Computed values

With PBE+D3(BJ), we obtain for a 2D slab of HfSeS in No. 156 (1 layer) an electron affinity of 5.00 eV.
Calculations on the (001) surface of Ni2Cu2Al3 in C2/m (5.9 Å film) with DFT (PBE) yield a work function of 4.35 eV.
Calculations on PbGe3 in P3m1 with DFT (r2SCAN) yield a density of states within about 0.2 eV of the Fermi level of 0.117 states/eV per atom.
With DFT (r2SCAN), we obtain for Cl substituting for Te in Mg3ZnTe4 in P-43m (1 in 16) a lattice constant a of 6.378 Å, a mean distance from the doped site to its 4 nearest neighbours of 2.985 Å and a change in volume per atom of 0.128 %.
Calculations on a sheet of BiSbTe3 in P2/m (2 layers) with HSE06@PBE yield an ionization potential of 4.87 eV.
With DFT (PBEsol), we obtain for Hf2NiCu in No. 38 a lattice constant a of 4.067 Å, a lattice constant b of 3.218 Å, a lattice constant c of 9.813 Å, a density of 12.39 g/cm³, a mean distance to the nearest neighbour of 2.611 Å and a shortest distance between two atoms of 2.549 Å.
With DFT-LDA, we obtain for the PbGe (110) surface in No. 216 (13.7 Å film) (remark: doubtful: it includes the strain energy of another functional's geometry) a surface energy of 0.67 J/m².
Calculations on the tungsten mononitride (10-10) surface in No. 186 (7.5 Å film) with optB88-vdW yield a density of states within about 0.4 eV of the Fermi level of 0.582 states/eV per atom.
In experiments on bulk LiTaO3 (R3c), the band gap is 4.7 eV. Calculations on the ferroelectric lithium tantalate (11-20) surface in No. 161 (5.2 Å film) with PBE0@PBE yield a calculated band gap of 6.31 eV.
With RPBE, we obtain for the TaNb (110) surface in No. 221 (7.0 Å film) (remark: doubtful: it includes the strain energy of another functional's geometry) a surface energy of 2.04 J/m².
Calculations on the wurtzite-derived magnesium germanium nitride (010) surface (10.0 Å film) with PBE+D3 (remark: doubtful: it includes the strain energy of another functional's geometry) yield a surface energy of 2.06 J/m².
In the lab, CdS (P63mc) shows an electron affinity of 4.5 eV. Calculations on the zinc-blende cadmium sulfide (110) surface in No. 216 (10.3 Å film) with DFT (PBE) yield an electron affinity of 4.28 eV.